DFT results

Compound; Symmetry; System; Theory; Remark; E_form [eV]
Pd₂AuSn₄; R3̄m; neutral tin vacancy (6-fold site), pure-element reservoirs, 28-atom supercell; DFT (PBEsol); -; 1.8
In₃AlAs₃Sb; Pm; neutral indium-on-antimony antisite, pure-element reservoirs, 32-atom supercell; r2SCAN meta-GGA; -; 1.6
RbSbTe₂; R3m; neutral antimony self-interstitial, pure-element reservoirs, 28-atom supercell; r2SCAN meta-GGA; doubtful: it includes the strain energy of another functional's geometry; 2.5
Ta₃Ni₂; I4/mmm; neutral tantalum vacancy (14-fold site), Ta-rich environment, 25 atoms per supercell; PET-OMat-S (machine-learned potential); -; 2.9
Ga₆P₃As₂Sb; Pm; neutral gallium vacancy (site 3 of 6), pure-element reservoirs, 24-atom supercell; SevenNet-l3i5 (machine-learned potential); -; 2.2
NpCo₂; Fd3̄m; neutral cobalt vacancy, Np-rich environment, 24 atoms per supercell; DFT (PBEsol); doubtful; 1.5
Sr₃Ga₃N₅; P1̄; neutral nitrogen vacancy (site 2 of 5), pure-element reservoirs, 44-atom supercell; PET-OMat-S (machine-learned potential); -; 1.5
Zn4SSeTe2; Pmm2; neutral Se-on-S antisite, 32-atom cell, from the pure elements; HSE06 hybrid DFT; -; 0.0